DFT results

| formula | symmetry | method | G-modulus [GPa] | elastic modulus (E) [GPa] | experiment |
|---|---|---|---|---|---|
| monoclinic Sn2Sr3Se7 | P21/c | r2SCAN+rVV10 | 14 | 37 | - |
| orthorhombic SnPtS | Pca21 | r2SCAN meta-GGA | 68 | 172 | - |
| orthorhombic AlFeTb | Amm2 | r2SCAN meta-GGA | 52 | 129 | - |
| Zr2Cu2Al | Cmmm | r2SCAN meta-GGA | 48 | 128 | - |
| tetragonal GaCuGeTe4 | I-4 | r2SCAN meta-GGA | 23 | 56 | - |
| orthorhombic ordered Hf0.5Ti0.5O2 | Cmmm | r2SCAN meta-GGA | 114 | 294 | - |
| Sr9Ca17PbO27 | R3m | r2SCAN meta-GGA | 70 | 171 | - |
| AgCuCdSiSe4 | I-4 | r2SCAN+rVV10 | 18 | 50 | - |
| rhombohedral In2Sc2N | R-3m | r2SCAN+rVV10 | 39 | 104 | - |
| triclinic In7MnCd8Cs8F48 | P-1 | r2SCAN meta-GGA | 16 | 42 | - |
| Fe3Al2Ge | P63/mmc | r2SCAN meta-GGA | 76 | 193 | - |
| Sr3N2 | Ia-3 | r2SCAN+rVV10 | 24 | 62 | - |
| triclinic Ta16SnNi7O48 | P-1 | r2SCAN+U | 88 | 228 | - |
| face-centered cubic Sr | - | r2SCAN+rVV10 | 6 | 14 | shear modulus 6.2 GPa (α (fcc)), Young's modulus 16 GPa (fcc) |
| tetragonal Ti4CN3 | I4/mmm | r2SCAN meta-GGA | 210 | 507 | - |
| monoclinic ScCs3Se3 | P21/c | r2SCAN meta-GGA | 6 | 15 | - |
| ScTi4N5 | I4/m | r2SCAN meta-GGA | 193 | 470 | - |
| monoclinic ZnCa5O6 | C2 | r2SCAN+rVV10 | 70 | 176 | - |
| KTl3Se2 | C2/m | r2SCAN+rVV10 | 5 | 15 | - |
| tetragonal Sn6Co4Nd | I-42m | r2SCAN+rVV10 | 54 | 140 | - |
| triclinic Sn3La2 | P-1 | r2SCAN meta-GGA | 31 | 78 | - |
| orthorhombic TaHfB2 | Amm2 | r2SCAN meta-GGA | 197 | 466 | - |
| tetragonal SnZrTe | P4/nmm | r2SCAN meta-GGA | 57 | 141 | - |
| In2GaAs3 | I-4m2 | r2SCAN+rVV10 | 33 | 85 | - |
| monoclinic NaSnHPO4F | P21/c | r2SCAN+rVV10 | 22 | 55 | - |
| hexagonal SnNiSc | P-62m | r2SCAN+rVV10 | 67 | 169 | - |
| orthorhombic AgNd2Se | Cmcm | r2SCAN+rVV10 | 27 | 72 | - |
| trigonal ZnAgPrAs2 | P3m1 | r2SCAN meta-GGA | 21 | 58 | - |
| tetragonal ordered Mg0.75Zn0.25Te | P-4m2 | r2SCAN+rVV10 | 15 | 40 | - |
| Ti4AlBi2 | I4/mcm | DFT (PBEsol) | 38 | 99 | - |
| Ni8Ge | I4/mmm | r2SCAN meta-GGA | 90 | 237 | - |
| orthorhombic InS2H | Pmn21 | r2SCAN+rVV10 | 25 | 66 | - |